Computed values

Within GGA-PBEsol, RhNi3 (space group Pm-3m) is found to have a D(E) averaged from about 0.2 eV below to about 0.2 eV above E_F of 1.739 states/eV per atom, a Fermi velocity averaged over the Fermi surface of 2.339 10⁵ m/s, a spin polarisation of the electronic states near the Fermi level of -42.61 %, a highest spin magnetic moment among all atomic sites of 0.635 μB, a magneto-crystalline anisotropy energy per atom (positive values indicate an easy axis) of 0.000 meV/atom and a magnetocrystalline anisotropy constant K (K > 0 for an easy axis) of 0.000 MJ/m³.
Within r²SCAN, a (1 0 0)-oriented Pd7In surface (space group I4/mmm) (5.9 Å slab) is found to have an average nearest-neighbor distance ⟨d_NN⟩ of 2.753 Å, a film thickness measured between the outermost atomic centers of 4.094 Å and a minimum nearest-neighbour distance of 2.730 Å.
A carbon-on-nitrogen substitution (site 1 of 8) in W5Cr3N8 (space group P3m1) (with 4.17% carbon) was studied in HISS, where its total spin moment per cell equals 17.65 μB and its highest spin magnetic moment among all atomic sites equals 2.286 μB.
Within r²SCAN+SOC, a (11-20)-oriented MgHf4InN2 surface (space group P-6m2) (8.0 Å slab) is found to have a D(E) averaged from about 0.2 eV below to about 0.2 eV above E_F of 0.568 states/eV per atom.